Computed values

hcp Cd (space group P63/mmc), -1.5% uniaxial strain along [11-20] by r²SCAN => density of states N(E) averaged over approximately EF ± 0.2 eV 0.259 states/eV per atom, orientationally averaged unscreened plasma frequency 7.867 eV, direction-averaged ρλ 12.62 10⁻¹⁶ Ω m²
Au4AgIn (space group C2/m) by r²SCAN => electron-phonon coupling strength λ 0.430, average distance an electron travels between collisions at 300 K 12.09 nm
loellingite FeAs2, at 4 GPa by PET-OMAD-S (machine-learned potential) => K0 161 GPa
tetragonal W2TiAl (space group No. 131) by r²SCAN => average volume per atom 15.5 Å³ per atom
monoclinic Hf3S5Se (space group No. 8) by rVV10 (remark: without LO-TO splitting) => highest phonon wavenumber at q = 0 (without LO–TO splitting) 317 1/cm
triclinic Cs3RbTlBr5 (space group No. 1) by PBEsol => average volume per atom 43.0 Å³ per atom
monoclinic Ra2Ba3SrSe6 (space group No. 8) by PET-MAD-S 1.6 (machine-learned potential) => arithmetic mean of the Voigt and Reuss shear moduli 23.44 GPa, E_VRH 58.14 GPa, maximum zone-centre phonon frequency ω_max of the modelled cell 166.9 1/cm, energy of mixing ΔE_mix (reference states: RaSr2Se3 and RaBa2Se3, both in space group P-3m1) 4.443 meV per atom, isotropic Poisson ratio (VRH) 0.240, polycrystalline P-wave velocity 3.569 km s⁻¹
trigonal Pd9InSn2 (space group No. 164) by PBEsol => K0 178 GPa
orthorhombic LuTaN2O (space group No. 26) by MACE-MPA-0 (machine-learned potential) => average volume per atom 12.8 Å³ per atom
cubic Sr2YAuO6 (space group No. 225) by LDA (remark: doubtful) => orientationally averaged effective hole mass (harmonic average) 1.989 mₑ
SrGaAlTe4 (space group P4/nbm) by MS1 => formation enthalpy -0.86 eV per atom
Ba2HgO2Br2 (space group C2/m) by HSE06+BSE => EB of the lowest-lying direct exciton 1.288 eV, lowest bright exciton energy 4.530 eV, n(589 nm) with excitonic effects 2.087
monoclinic In3SeS (space group No. 10) by r²SCAN => density of states N(E) averaged over approximately EF ± 0.2 eV 0.191 states/eV per atom
rhombohedral SrNiCl6 (space group No. 166) by PBEsol => lowest optical phonon frequency at Γ (imaginary shown as negative) -51.05 1/cm
monoclinic OsRuSb4 (space group No. 10) by OFR2 => calculated band-gap energy 0.21 eV
orthorhombic Zr2PtSi2 (space group No. 71) by r²SCAN => formation enthalpy -1.11 eV per atom
TiMo2CN2 (space group Cm) by rev-vdW-DF2 => density of states N(E) averaged over approximately EF ± 0.2 eV 0.186 states/eV per atom
tetragonal ZrTiAgIn (space group No. 99) by PBEsol => theoretical density 7.993 g/cm^3, average nearest-neighbor distance 2.890 Å, unit-cell edge length a 3.042 Å, c-axis lattice parameter 8.121 Å, ⟨d⟩ from the Ag site to its 12 NNs 2.948 Å
Co2PdNi2 (space group C2/m) by EAM (force field) (remark: without LO-TO splitting) => highest phonon wavenumber at q = 0 (without LO–TO splitting) 263 1/cm
TiAg2 (space group Cmcm) by r²SCAN (remark: not the ground state) => density of states N(E) averaged over approximately EF ± 0.2 eV 0.452 states/eV per atom, spin polarization around the Fermi energy 15.53 %, maximum spin magnetic moment on a single atom 0.691 μB, relative total energy (P4/nmm phase taken as zero) 61.57 meV per atom
rhombohedral Ni3C, +1% uniaxial strain along [11-20] by MACE-MPA-0 (machine-learned potential) (remark: without LO-TO splitting) => highest phonon wavenumber at q = 0 (without LO–TO splitting) 613 1/cm
trigonal Sn3S2Se4 (space group No. 164), +4.5% biaxial strain in the (0001) plane, other dimensions held by r2SCAN+D3(BJ) => energy relative to the unstrained structure 42.62 meV per atom, avg. in-plane stress (+ = tension) 5.432 GPa
tetragonal Hf2Mo (space group No. 139) by HSE06 => lowest optical phonon frequency at Γ (imaginary shown as negative) 76.74 1/cm
trigonal Mg3Mn2HgS6 (space group No. 156) by r²SCAN (remark: not the ground state) => magnetic moment 0.83 μ_B/atom
CuSn2 (space group Pnnm) by PBEsol => lowest optical phonon frequency at Γ (imaginary shown as negative) 49.93 1/cm
cubic WO2 (space group No. 225) by LDA => density of states N(E) averaged over approximately EF ± 0.4 eV 1.239 states/eV per atom
SnSi2Ge2 (space group Cm), at 1 GPa by HSE06 (remark: without LO-TO splitting) => highest phonon wavenumber at q = 0 (without LO–TO splitting) 415 1/cm
tetragonal ZrGaAl2 (space group No. 139) by HSE06 => lowest optical phonon frequency at Γ (imaginary shown as negative) 79.83 1/cm
rhombohedral Hf2GaC (space group No. 166), -0.75% uniaxial strain along [11-20] by PBEsol (remark: without LO-TO splitting) => highest phonon wavenumber at q = 0 (without LO–TO splitting) 615 1/cm
tetragonal KBa2SbO (space group No. 123) by PBEsol (remark: without LO-TO splitting) => highest phonon wavenumber at q = 0 (without LO–TO splitting) 284 1/cm
tetragonal TaNb5Si4 (space group No. 83) by PBEsol => density of states N(E) averaged over approximately EF ± 0.4 eV 0.569 states/eV per atom, arithmetic mean of the Voigt and Reuss shear moduli 122.7 GPa, E_VRH 307.9 GPa, maximum zone-centre phonon frequency ω_max of the modelled cell 470.4 1/cm, energy of mixing ΔE_mix (reference states: Nb3Si2 and Ta3Si2, both in space group P4/mbm) -11.52 meV per atom, isotropic Poisson ratio (VRH) 0.254
monoclinic Sr6Ag3AlSn2 (space group No. 5), +1% uniaxial strain along [001] by HSE06 => density of states N(E) averaged over approximately EF ± 0.4 eV 0.524 states/eV per atom, energy relative to the unstrained structure 0.523 meV per atom, stress along the uniaxial loading direction (positive for tension) 0.469 GPa